Computed values

| Compound | Symmetry | System | Method | Remark | Computed band gap [eV] |
|---|---|---|---|---|---|
| La4PdO7 | C2/m | -0.5% strain applied along the [001] axis | DFT (PBEsol) | - | 0.30 |
| CrCu3 | Pmmn | - | DFT (PBEsol) | not the ground state | 0.00 |
| Bi2O2Se (bismuth oxyselenide) | I4/mmm | uniaxially strained by +1.5% along [100], zero transverse strain | hybrid DFT (HSE06) | - | 0.97 |
| CrPd3 | I4/mmm | (001) biaxial strain, ε = -1.6% | WC | - | 0.00 |
| Sr2CoH5 | I4mm | - | hybrid DFT (HSE06) | - | 0.87 |
| InGaAl3Sb5 | R3m | R3m configuration, 14% heteroatomic pairs | MGGAC | - | 1.21 |
| Ti4S3SeTe4 | P3m1 | on the lattice of Mo4S3SeTe4 | hybrid DFT (HSE06) | - | 0.00 |
| Li2MgCdN2 | R3m | - | mTASK | - | 1.56 |